Computed values

Task: estimate the DFT-r2SCAN result for Y₂Fe₂GaGe₂Si (#1).
Answer: net magnetic moment μ 0.63 μB per atom

Q: What does r²SCAN+DMFT at 600 K with a fixed double counting, paramagnetic give for Co₆RhPd (#225) (double counting: fixed, bands: r2scan, kelvin: 600)?
A: The DMFT bandgap Eg in the PM phase is 0.0 eV, the maximum single-axis long-lived local moment of the paramagnetic phase from DMFT is 0.79 Bohr magnetons and the largest unscreened (instantaneous) local moment along one axis within DMFT is 1.63 Bohr magnetons.

Q: What does DFT-r2SCAN give for NiPd₂Zn (#139)?
A: The heat of formation is -0.28 eV atom⁻¹.

Task: estimate the vdW-DF-cx result for orthorhombic silicon(IV) sulfide.
Answer: net magnetic moment μ 0.00 μB per atom

Q: What does r²SCAN+rVV10 give for rhombohedral graphite (C) (R-3m) (no spin)?
A: The mass per unit volume is 2.28 g/cc, the cohesive energy per atom is 7.71 eV atom⁻¹ and the DOS at the Fermi level is 0.002 per eV per atom.
As measured, C (hexagonal, P63/mmc) has a density of 2.25 g/cm³ (293 K). As measured, C (phase not stated) has a cohesive energy of 171.3 kcal/mol.

Task: estimate the DFT-r2SCAN result for Ba2VP4 (I-42d).
Answer: shear modulus of elasticity 16 GPa and Young's modulus 42 GPa

Q: What does DFT-HSE06 give for PdS₂O₇ (palladium(II) disulfate) (#87)?
A: The calculated bandgap is 2.22 eV.

Q: What does DFT-r2SCAN give for the (111) surface of Ti₂Si (#140)?
A: The work function is 3.92 eV.

Q: What does DFT-PBEsol give for the (111) surface of Ti₄MoNi₃ (#63)?
A: The E_surf is 2.31 J m⁻².

Q: What does r²SCAN+rVV10 give for Cu₁₈Zn₂O₁₅ (#88)?
A: The shear modulus of elasticity is 21 GPa and the Young's modulus is 59 GPa.

Task: estimate the DFT-r2SCAN result for the (111) surface of Cr₄CH₂ (#55).
Answer: work function 4.55 eV

Task: estimate the DFT-HSE06 result for Cu₂NiN₂F₄ (#10).
Answer: calculated minimum direct energy gap 3.36 eV

Q: What does r²SCAN+U give for Mg₂FeO₂(BO₃) ludwigite?
A: The bulk modulus is 168 GPa.

Q: What does DFT-r2SCAN give for VWN₃ (#15)?
A: The mean atomic volume is 10.2 Å³ per atom.

Q: What does r²SCAN+rVV10 give for the (20-25) surface of PbBiTe3 (R-3) (remark: perhaps lowered by a distortion)?
A: The E_surf is 0.18 J m⁻².

Task: estimate the DFT-r2SCAN result for GeS2 (Ibam).
Answer: net magnetic moment μ 0.00 μB per atom

Q: What does DFT-r2SCAN give for HfNbCu₂ (#156)?
A: The mass per unit volume is 10.58 g/cc, the formation energy with respect to competing phases is 108 meV per atom, the cohesive energy per atom is 5.17 eV atom⁻¹ and the DOS at the Fermi level is 0.62 per eV per atom.

Task: estimate the DFT-r2SCAN result for Ti₁₂Mn₁₂C₅ (#216) (non-spin-polarized).
Answer: mean atomic volume 12.0 Å³ per atom

Q: What does DFT-r2SCAN give for Y3GeO7 (C2221)?
A: The mass per unit volume is 5.41 g/cc, the formation energy with respect to competing phases is 92 meV per atom and the cohesive energy per atom is 6.38 eV atom⁻¹.

Task: estimate the DFT-r2SCAN result for HgMnS₂ (#122).
Answer: calculated bandgap 1.29 eV

Q: What does DFT-r2SCAN give for Ca₅Ni₁₆H₁₉ (#123)?
A: The bulk modulus is 129 GPa.

Task: estimate the DFT-r2SCAN result for SrBiNbO5 (Pca21).
Answer: net magnetic moment μ 0.00 μB per atom

Q: What does PBE0 give for LiLuHf₃Si₄O₁₆ (#1)?
A: The heat of formation is -3.22 eV atom⁻¹.

Q: What does DFT-r2SCAN give for the (01-11) surface of WRe3C2 (P3m1)?
A: The E_surf is 3.70 J m⁻².

Task: estimate the DFT-r2SCAN result for SrIrO₄ (#13).
Answer: maximum on-site magnetic moment 0.86 Bohr magnetons, volume magnetization μ0M 0.00 T and min(E_non-FM) − EFM -232 meV per magnetic atom

Task: estimate the r²SCAN+U result for CoFe₂F₈ (#12).
Answer: maximum on-site magnetic moment 4.06 Bohr magnetons, volume magnetization μ0M 0.00 T and min(E_non-FM) − EFM -96 meV per magnetic atom

Q: What does the learned potential PET-OMATPES, at its own relaxed structure and not DFT's give for NiZrN2 (Cmcm)?
A: The equilibrium volume predicted by a machine-learned interatomic potential is 10.89 Å³ per atom, the MLIP formation energy (MLIP-relaxed structures) is -0.940 eV atom⁻¹ and the formation energy with respect to competing phases, with relaxations and energies from the same ML interatomic potential is 122 meV per atom.

Task: estimate the DFT-r2SCAN result for Cr₆Ga₃CN₂ (#182) (remark: the magnetic order is undecided).
Answer: maximum on-site magnetic moment 2.31 Bohr magnetons, volume magnetization μ0M 0.00 T, abs(P(EF)) 0.00 % and min(E_non-FM) − EFM -135 meV per magnetic atom

Task: estimate the DFT-r2SCAN result for AcThPaO₆ (#44).
Answer: mean atomic volume 14.8 Å³ per atom

Q: What does DFT-r2SCAN give for Mg₃Co₂Ru (#227)?
A: The maximum on-site magnetic moment is 1.58 Bohr magnetons, the volume magnetization μ0M is 0.44 T, the abs(P(EF)) is 51 % and the min(E_non-FM) − EFM is 16 meV per magnetic atom.

Task: estimate the DFT-r2SCAN result for the (101) surface of orthorhombic CaMoO₃.
Answer: E_surf 1.38 J m⁻²

Q: What does DFT-r2SCAN give for HfZr4C4 (C2/c)?
A: The mass per unit volume is 7.55 g/cc, the formation energy with respect to competing phases is 0 meV per atom, the cohesive energy per atom is 7.59 eV atom⁻¹ and the DOS at the Fermi level is 0.27 per eV per atom.